Calculated properties

acetylacetone (enol) adsorbed on fluorinated monoclinic ZrO2(-111), with 18.0 F per nm², not dissociated, surface concentration 0.75E14 cm-2; r2SCAN+rVV10 (remark: not checked against measurements; the surface is metastable, as it has a lower form; a bond of the surface opens); Ead (negative values indicate attraction to the surface) -1.37 eV
Cu(111) with adsorbed WOCl4 and no other surface species or termination layer, not dissociated, surface concentration 1.14E14 cm-2; r2SCAN+rVV10 (remark: this method missed its lab check; partly dissociated, with a bond stretched by over 18%); Ead (negative values indicate attraction to the surface) -2.31 eV
iPrNH2 adsorbed on hydroxylated α-Al2O3(0001), with 15.3 bridging OH per nm², not dissociated, surface concentration 0.73E14 cm-2; r2SCAN+rVV10 (remark: not checked against measurements); Ead (negative values indicate attraction to the surface) -0.65 eV
W(CO)6 adsorbed on bare RuAl(110), coverage 1.00 per nm², intact; rev-vdW-DF2 (remark: the same calculation in r2SCAN+rVV10 missed its lab check; at best metastable, as a reacted form is lower in r2SCAN+rVV10); Ead (negative values indicate attraction to the surface) -3.13 eV
AlMeCl2 adsorbed on bare Si(100), with buckled dimers (p(2×2)), coverage 0.85 per nm², intact; HSE06-D3//r2SCAN+rVV10 (remark: the same calculation in r2SCAN+rVV10 missed its lab check; counts from the monomer, though the vapour can be largely dimers; at best metastable, as a reacted form is lower in r2SCAN+rVV10); Ead (negative values indicate attraction to the surface) -2.31 eV
Ru(EtCp)2 adsorbed on diamond(100)-(2×1), with one H on each dimer atom, not dissociated, surface concentration 0.99E14 cm-2; ωB97M-V//r2SCAN+rVV10 (remark: not checked against measurements); Ead (negative values indicate attraction to the surface) -0.95 eV
SiBr3Cl adsorbed on Mo/Si-terminated tetragonal MoSi2(110); rev-vdW-DF2 (remark: this method missed its lab check); adsorption energy, with more negative values meaning stronger binding -2.47 eV; energy of formation from HCl(g), SiH4(g), HBr(g) and H2(g) -5.50 eV
H2 on clean MgO(100), not dissociated, surface concentration 0.71E14 cm-2; HSE06-D3//r2SCAN+rVV10; Ead (negative values indicate attraction to the surface) -0.12 eV
SiClI3 adsorbed on Si-terminated MnP-type RhSi(011) (axes b < a < c); RPBE//rev-vdW-DF2 (remark: the same calculation in rev-vdW-DF2 missed its lab check; some starts fell apart, so it may be short-lived); adsorption energy, with more negative values meaning stronger binding 0.43 eV; energy of formation from HCl(g), SiH4(g), HI(g) and H2(g) -1.97 eV
Ru(EtCp)2 adsorbed on bare θ-TaN(0001), ending in Ta, coverage 1.12 per nm², intact; vdW-DF2 (remark: the same calculation in r2SCAN+rVV10 missed its lab check; partly dissociated, with a bond stretched by over 18%; the surface is metastable, as it has a lower form; at best metastable, as a reacted form is lower in r2SCAN+rVV10); Ead (negative values indicate attraction to the surface) -1.99 eV
SiHMe3 adsorbed on bare monoclinic HfO2(-111), not dissociated, surface concentration 0.76E14 cm-2; RPBE-D3//r2SCAN+rVV10 (remark: not checked against measurements); Ead (negative values indicate attraction to the surface) -0.79 eV
pyrrole adsorbed on amorphous SiO2 with 2.1 OSiMe3 and 2.1 OH per nm², coverage 0.69 per nm², intact; RPBE-D3//r2SCAN+rVV10 (remark: not checked against measurements; distant slab atoms move, so it may depend on the cell's size; one small patch, and a learned potential made the glass; the surface is metastable, as it has a lower form); Ead (negative values indicate attraction to the surface) -0.54 eV
SiH2(NMe2)2 adsorbed on bare Ge(100), with buckled dimers (p(2×2)), not dissociated, surface concentration 0.78E14 cm-2; HSE06-D3//r2SCAN+rVV10 (remark: the same calculation in r2SCAN+rVV10 missed its lab check); Ead (negative values indicate attraction to the surface) -1.65 eV
MgCp2 adsorbed on amorphous InGaZnO4 with 6.9 OH per nm², not dissociated, surface concentration 0.86E14 cm-2; RPBE-D3//r2SCAN+rVV10 (remark: not checked against measurements; partly dissociated, with a bond stretched by over 18%; one small patch, and a learned potential made the glass; the surface is metastable, as it has a lower form; a bond of the surface opens); Ead (negative values indicate attraction to the surface) -1.93 eV
SiH2(NHtBu)2 adsorbed on a free monolayer of h-BN, not dissociated, surface concentration 0.74E14 cm-2; RPBE-D3//r2SCAN+rVV10 (remark: not checked against measurements); Ead (negative values indicate attraction to the surface) -0.62 eV
N2 adsorbed on TiN(111) terminated by a complete O layer on the sites of the next N layer, not dissociated, surface concentration 1.08E14 cm-2; rev-vdW-DF2 (remark: not checked against measurements; an idealized termination); Ead (negative values indicate attraction to the surface) -0.10 eV
Al(CH3)3 on Ru(10-15); r2SCAN+rVV10//rev-vdW-DF2 (remark: the same calculation in rev-vdW-DF2 missed its lab check; some starts fell apart, so it may be short-lived); adsorption energy, with more negative values meaning stronger binding -3.07 eV; formation energy referenced to solid Al and gas-phase CH4 and H2 -0.89 eV
surface-bound CH2CNH on IrSi (011) in the b < a < c axis setting, Si-terminated; rev-vdW-DF2 (remark: this method missed its lab check); adsorption energy, with more negative values meaning stronger binding -2.52 eV; energy of formation from CH4(g), NH3(g) and H2(g) 1.78 eV
HCHO on Mo(110); optB88-vdW//rev-vdW-DF2 (remark: the same calculation in rev-vdW-DF2 missed its lab check); adsorption energy, with more negative values meaning stronger binding -2.33 eV; energy of formation from CH4(g), H2O(g) and H2(g) -0.07 eV
cod adsorbed on Al/Ir-terminated IrAl(110), cod: 1,5-cyclooctadiene; RPBE//rev-vdW-DF2 (remark: the same calculation in rev-vdW-DF2 missed its lab check); adsorption energy, with more negative values meaning stronger binding -0.12 eV; formation energy relative to CH4(g) and H2(g) 9.17 eV
BuSH adsorbed on bare C54-TiSi2(001), not dissociated, surface concentration 0.64E14 cm-2; r2SCAN+rVV10 (remark: not checked against measurements; the thin slab distorts; the surface is metastable, as it has a lower form); Ead (negative values indicate attraction to the surface) -1.44 eV
Ni(acac)2 adsorbed on Al/Ni-terminated NiAl(110) precovered with 21.9 Ni per nm², 1.64 nm² cell, acac: acetylacetonate; RPBE//rev-vdW-DF2 (remark: the same calculation in rev-vdW-DF2 missed its lab check on clean surfaces; the program warned about an electronic state); adsorption energy, with more negative values meaning stronger binding -0.34 eV
Zr(NEtMe)4 adsorbed on Si0.5Ge0.5(100)-(2×1), with one Cl on each dimer atom, not dissociated, surface concentration 0.41E14 cm-2; r2SCAN+rVV10 (remark: not checked against measurements; the gap nearly closes, so it's sensitive to the cell and method; one random arrangement of the alloy); Ead (negative values indicate attraction to the surface) -0.69 eV
MeOH adsorbed on bare bixbyite In2O3(111), not dissociated, surface concentration 0.56E14 cm-2; ωB97M-V//r2SCAN+rVV10; Ead (negative values indicate attraction to the surface) -1.10 eV
H2S on clean Cu2O(111), not dissociated, surface concentration 0.81E14 cm-2; rev-vdW-DF2//r2SCAN+rVV10 (remark: not checked against measurements; distant slab atoms move, so it may depend on the cell's size; the surface is metastable, as it has a lower form); Ead (negative values indicate attraction to the surface) -1.20 eV
ClF3/wurtzite ZnO(10-10) adsorption system, fluorinated surface with 11.9 fluorine atoms/nm², not dissociated, surface concentration 0.75E14 cm-2; RPBE-D3//r2SCAN+rVV10 (remark: not checked against measurements; the surface is metastable, as it has a lower form; at best metastable, as a reacted form is lower in r2SCAN+rVV10); Ead (negative values indicate attraction to the surface) -0.31 eV
Al(CH3CH(CH2)CH3)Br2 on the Al/Sc-terminated Al3Sc(111) surface; rev-vdW-DF2 (remark: this method missed its lab check); adsorption energy, with more negative values meaning stronger binding -2.12 eV; formation energy (reference phases: Al(s), HBr(g), CH4(g), H2(g)) -1.72 eV
adsorbed HCN on the Al-terminated γ-TiAl(110) surface; rev-vdW-DF2 (remark: this method missed its lab check); adsorption energy, with more negative values meaning stronger binding -2.53 eV; energy of formation from CH4(g), NH3(g) and H2(g) 0.68 eV
Al(CH3CH(CH2)CH3)2F on Al-terminated Al3Ti(110); rev-vdW-DF2 (remark: this method missed its lab check; some starts fell apart, so it may be short-lived); adsorption energy, with more negative values meaning stronger binding -1.59 eV; formation energy (reference phases: Al(s), CH4(g), HF(g), H2(g)) 2.21 eV
CoCp(CO)2 adsorbed on Si-terminated CoSi2(111) precovered with 16.1 Si per nm², in-plane cell area 1.49 nm²; RPBE//rev-vdW-DF2 (remark: the same calculation in rev-vdW-DF2 missed its lab check on clean surfaces); adsorption energy, with more negative values meaning stronger binding 0.39 eV; change in adsorption energy relative to the clean surface (positive = weaker binding) 0.34 eV
NHNH on Rh(211); optB88-vdW//rev-vdW-DF2 (remark: the same calculation in rev-vdW-DF2 missed its lab check); adsorption energy, with more negative values meaning stronger binding -2.53 eV; formation energy relative to NH3(g) and H2(g) 0.64 eV
CH3CCH on Hf/N-terminated HfN(100); rev-vdW-DF2 (remark: this method missed its lab check; the program warned about an electronic state); adsorption energy, with more negative values meaning stronger binding -1.65 eV; formation energy relative to CH4(g) and H2(g) 3.18 eV